First-principles data

Within hybrid DFT (HSE06), ThY2BaO6 (space group #164) is found to have a calculated least direct gap of 4.74 eV.

Cs2Zn3TeS3 (space group C2/m) was studied in r2SCAN+rVV10, where its density equals 4.63 g/cm³, its energy above competing phases equals 91 meV/atom and its cohesive energy equals 3.06 eV/atom.